Simulation summary

* CsF4InK2 (space group No. 8): r²SCAN polycrystalline transverse sound velocity 1.369 km s⁻¹, ΘD (elastic) 161.4 K
* Pd6Cu2Ge (space group P-62m), neutral Pd vacancy (12-fold site), 27-atom cell, from the pure elements: MACE-MPA-0 (machine-learned potential) E_form 1.11 eV
* YC3O6H3 (space group No. 160), Br at the O position (2-fold site), 1 in every 12 substituted: PBEsol substitution energy 5.06 eV
* Ba2NSbZn (space group No. 11): MACE-MPA-0 (machine-learned potential) Hill-averaged shear modulus GH 19.33 GPa, E_VRH 49.22 GPa, highest Gamma-point phonon wavenumber of the calculated cell 484.8 1/cm, VRH Poisson's ratio 0.273, longitudinal sound speed in the polycrystalline material 3.366 km s⁻¹, polycrystalline transverse sound velocity 1.879 km s⁻¹